Simulation summary

formula, case, method, remark, result
"Si(111), with one H on each top Si atom", "etch step (*Si)3Si(OH) + OH(g) → Si-O-Si, with the radical bridging the two atoms whose bond has parted (OH• breaking the Si-Si back bond), 1.15 nm² cell", rev-vdW-DF2//r²SCAN+rVV10, not checked against measurements; its electronic state is in doubt, reaction energy ΔEr from the isolated reactants to the product -2.11 eV
"borophosphosilicate glass (Si28B6P4O75, B:P:Si = 3:2:14)", "reaction P-O + HCl → P-Cl + H-O of one molecule with one P-O bond, at one 1.58 Å bond picked for a low product, with the attacked P bonded to 4 O, and the leaving O to 1 P and 1 Si at an angle of 122° to the bond", r²SCAN on r²SCAN+rVV10 geometries, the same calculation in r2SCAN+rVV10 missed its lab check on reaction energies; the glass is a bond-switching model; other bonds change too; the molecule splits at another bond first, "reaction energy ΔE referenced to the isolated molecule and the bare glass, negative if favorable 0.12 eV"
"hydroxylated α-Al2O3(0001), with 15.3 bridging OH per nm²", "reaction O-H* + O-AlH2(NEtMe2)* → (O)2AlH(NEtMe2)* + H2 (later ligand exchange; following O-H* + AlH3(NEtMe2) → O-AlH2(NEtMe2)* + H2; the grafted Al is bonded to one O and one OH of the surface), 1.37 nm² cell", RPBE//r²SCAN+rVV10, not checked against measurements; the product probably has a lower form, reaction energy to the separated products -0.54 eV; reaction energy with the products still adsorbed -0.52 eV; desorption energy E_des of the gaseous product -0.02 eV
the reaction SiF4* → SiF3* + F* on Si-terminated IrSi(011) (axes b < a < c) precovered with 5.1 Cl per nm², 1.57 nm² cell, r²SCAN+rVV10//rev-vdW-DF2, not checked against measurements, reaction energy with each species adsorbed separately -0.03 eV
SiH2N(CH3)2* fragmentation step giving N(CH3)2* + SiH2* on a Ti5Si3(0001) slab with an Si/Ti mixed termination, -, r²SCAN+rVV10//rev-vdW-DF2, "not checked against measurements; run without spin, with rev-vdW-DF2's change with spin added; the program warned about an electronic state", reaction energy with each species adsorbed separately 0.09 eV
non-crystalline SiO2 with 4.1 surface OH per nm², "reaction O-H* + O-AlBr2* → (O)2AlBr* + HBr (later ligand exchange; following O-H* + AlBr3 → O-AlBr2* + HBr; the grafted Al is bonded to one O and one OH of the surface), 1.45 nm² cell", HSE06-D3(BJ)//r²SCAN+rVV10, not checked against measurements; one patch of a glass that a learned potential made; other bonds change too, "reaction energy to the separated products 1.88 eV; ΔE_rxn (adsorbed products, before desorption) 1.00 eV; E_des of the gaseous product 0.87 eV"
the reaction Ti(N(CH3)2)3(Cp)* → Ti(CH3NCH2)(N(CH3)2)2(Cp)* + H* on N/Ti-terminated TiN(100), -, rev-vdW-DF2, this method puts whole depositions too far uphill, reaction energy with each species adsorbed separately -0.14 eV
Si3H8* → SiH3SiHSiH3* + H* on Co/Si-terminated CoSi(100) with 3.4 preadsorbed CH2CHCH2 per nm², 1.17 nm² cell, optB88-vdW//rev-vdW-DF2, "not checked against measurements; the layer rearranges into a higher form than its reference, and a lower one may exist; it may split as it lands", reaction energy with each species adsorbed separately 0.22 eV